1. ScGa$_3$N$_4$ (Cm, No. 8), Ga-on-N antisite defect, site 2a at 0.31 0 0.3: DD-RSH-CAM (remark: further charges may be stable) transition level ε(0/−) measured from the VBM 2.98 eV, transition level ε(0/−) measured down from the CBM 0.76 eV, transition level ε(−/2−) measured from the VBM 3.41 eV, transition level ε(−/2−) measured down from the CBM 0.34 eV
2. hexagonal La2O3 (P-3m1), Al on La's site next to a vacancy of La: HSE06 (remark: the host may rearrange around Al_La–v_La(0); the host may rearrange around Al_La–v_La(-1); Al_La–v_La can rearrange into a lower defect) transition level ε(0/−) measured from the VBM 1.15 eV, transition level ε(0/−) measured down from the CBM 4.16 eV
3. Zn$_5$SeS$_4$ (I$\bar{4}$m2, No. 119), Se-site F: r2SCAN with HSE06 band edges transition level ε(+/−) measured from the VBM 2.15 eV, transition level ε(+/−) measured down from the CBM 0.90 eV
4. YPS$_4$ (I4$_1$/acd, No. 142), H interstitial defect: HSE06 transition level ε(+/−) measured from the VBM 2.19 eV, transition level ε(+/−) measured down from the CBM 1.02 eV
5. Ba$_2$Si$_3$O$_8$ (P2$_1$/c, No. 14), O-site F, site 4e at 0.23 0.23 0.48: r2SCAN with HSE06 band edges transition level ε(+/−) measured from the VBM 4.97 eV, transition level ε(+/−) measured down from the CBM 1.33 eV
6. InSbS (C2/m), F on S's site: HSE06 (remark: further charges may be stable) transition level ε(+/−) measured from the VBM 0.98 eV, transition level ε(+/−) measured down from the CBM 0.43 eV
7. monoclinic ZrO2 (P21/c), N on O's site next to a vacancy of O: r²SCAN (remark: the host may rearrange around N_O–v_O(+7); N_O–v_O(+7) may not be converged; N_O–v_O(+6) may not be converged) transition level ε(7+/6+) measured from the VBM -0.12 eV
8. Bi$_6$WO$_{12}$ (R$\bar{3}$, No. 148), H interstitial defect: r2SCAN+rVV10 with HSE06 band edges transition level ε(+/−) measured from the VBM 2.76 eV, transition level ε(+/−) measured down from the CBM 0.57 eV
9. Ba2P2S6 (P21/c), Cl on S's site, site 4e at 0.14 0.21 0.96: HSE06 (remark: further charges may be stable) transition level ε(+/−) measured from the VBM 2.11 eV, transition level ε(+/−) measured down from the CBM 2.19 eV
10. Er2MgSe4 (Fd-3m), Li on Mg's site: DD-RSH-CAM (remark: further charges may be stable; 4f levels left out) transition level ε(0/−) measured from the VBM 0.24 eV, transition level ε(0/−) measured down from the CBM 2.39 eV
11. Sc$_2$S$_3$ (P$\bar{1}$, No. 2), S vacancy, site 2i at 0.35 0.22 0.38: HSE06 (remark: further charges may be stable) transition level ε(2+/+) measured from the VBM 2.07 eV, transition level ε(2+/+) measured down from the CBM 0.16 eV, transition level ε(+/0) measured from the VBM 2.19 eV, transition level ε(+/0) measured down from the CBM 0.04 eV
12. hexagonal BaAl2O4 (P63), F on O's site, site 6c at -0.0 0.82 0.73: r2SCAN with HSE06 band edges transition level ε(+/−) measured from the VBM 4.93 eV, transition level ε(+/−) measured down from the CBM 0.88 eV